Q: What does DD-r2SCAN give for the As_O defect in monoclinic HfO2 (3-coordinate O site, mean O–Hf bond length 2.08 Å, spin-only moments 0 μB (charge +3) and 1 μB (charge +2), charge +3 in a higher-lying local minimum) (remark: it has rearranged away from the named sites; one charge is never the lowest (negative U); such values missed their lab check)?
A: The lattice relaxation energy in charge state +3, starting from the relaxed structure of charge state +2 is 1.55 eV, the Huang-Rhys parameter for charge state +3, from the relaxed geometry of charge state +2 is 38, the accepting-mode phonon energy ħΩ for charge state +3, along the +3/+2 configuration coordinate is 36 meV, the lattice relaxation energy in charge state +2, starting from the relaxed structure of charge state +3 is 1.87 eV, the Huang-Rhys parameter for charge state +2, from the relaxed geometry of charge state +3 is 68 and the accepting-mode phonon energy ħΩ for charge state +2, along the +3/+2 configuration coordinate is 24 meV.